Calculations on Cs2NaBAs2 [Immm] with r²SCAN, of the electrons alone, at long wavelengths yield an optical birefringence of 0.559 and a n of 2.166.
Calculations on PdPtCl6 [P-1] with r²SCAN+rVV10, averaged at 300 K yield an average hole effective mass of 1.89 m₀.
With DFT (r2SCAN), we obtain for CsKSn2O3 [Cm] an εs of 9.
Calculations on K2NiF4-type barium orthoplumbate with DFT (r2SCAN) yield a r2SCAN high-frequency relative permittivity of 4.63.
Calculations on LaRu2GeAs [I4mm] with DFT (r2SCAN) yield a ΔEf of -0.8 eV atom⁻¹.
With DFT (PBEsol), we obtain for tantalum phosphide (TaP) [I41md] a thermal pressure coefficient at 300 K (PBEsol) of 3.31 MPa/K and a magnitude of the PBEsol mean coefficient of linear thermal expansion αL at 300 K of 5.1 ppm/°C.
With hybrid DFT (HSE06), we obtain for Ca2MgN2 [Cmc21] a calculated direct gap Eg^dir of 2.54 eV.
Calculations on Li2Hg3PbBi4 [P4/mmm] with DFT (r2SCAN) yield a crystallographic density Dx of 10.26 g/cc, a ΔE vs. competing phases of 63 meV atom⁻¹, a cohesive energy of 1.76 eV atom⁻¹ and a DOS at the Fermi level of 0.42 per eV per atom.
With optB86b-vdW, we obtain for AgCuI2 [Pccm] a crystallographic density Dx of 6.10 g/cc and a ΔE vs. competing phases of 24 meV atom⁻¹.
With DFT (r2SCAN), we obtain for Ba3Lu2O5Te [P4/mmm] (remark: without LO-TO splitting) a highest optical phonon frequency at Γ of 702 cm⁻¹.
Calculations on CaMgHg2 [Fm-3m] with DFT (r2SCAN) yield a crystallographic density Dx of 8.27 g/cc, a ΔE vs. competing phases of -23 meV atom⁻¹, a cohesive energy of 1.64 eV atom⁻¹ and a DOS at the Fermi level of 0.47 per eV per atom.
Calculations on βII-lithium orthovanadate with DFT (r2SCAN) yield a hydrostatic piezoelectric coefficient dh of 1.9 pC/N, a minimum principal converse piezoelectric coefficient d with the field along the polar axis of -4.7 pC/N, a max. piezoelectric shear coefficient d_shear of 12.7 pC/N and a maximum thickness-shear electromechanical coupling coefficient k² of 8.6 %.
With GW (G₀W₀@r²SCAN), we obtain for K2MgCdP2 [Ibam] (start: r²SCAN) a calculated electronic band gap of 2.2 eV.
Calculations on Ca3Sc5Al4 [P4/mmm] with DFT (PBEsol) yield a ΔEf of -0.3 eV atom⁻¹.
With r²SCAN, of the electrons alone, at long wavelengths, we obtain for cesium hexafluorotantalate (CsTaF6) [Cmmm] a n of 1.439 and an optical birefringence of 0.009.
With linear response in PBEsol, we obtain for Ti2Mo [P-3m1] an electron-phonon coupling constant λ of 0.88.
Calculations on PbGeTa2S4 [P-3m1] with DFT (r2SCAN) yield a ΔEf of -0.9 eV atom⁻¹.
Calculations on SrHg4 [Imma] with r²SCAN, for the best-conducting or the mean polarisation yield a lowest plasmon energy (best-conducting or mean polarization) of 6.55 eV.
Calculations on Rh2TiSn [Fm-3m] with DFT (r2SCAN) (remark: the magnetic order is undecided) yield a net magnetization of 0.2 μB per atom.
With DFT (r2SCAN), we obtain for NaAlP2S6 [Fdd2] a calculated electronic band gap of 3.1 eV.
Calculations on NH4GaH3Br [P63mc] with HSE06+D3 yield a calculated electronic band gap of 5.3 eV.
Calculations on V2WOs [Fm-3m] with DFT (PBEsol) yield a ratio of the resistivity along the least conductive direction to that along the most conductive of 1.00, an electrical resistivity due to phonon scattering at 300 K along the least resistive direction of 15.28 μΩ·cm and an electrical resistivity of a square nanowire 8 nm wide at 300 K of 30.1 μΩ·cm.
With r²SCAN+rVV10, we obtain for HfZrSe3S3 [Pm] a ΔEf of -1.3 eV atom⁻¹.
With phonons alone in PBEsol, at 300 K, we obtain for ReB2-type tungsten diboride [P63/mmc] an electron mean free path at 300 K of 28.8 nm.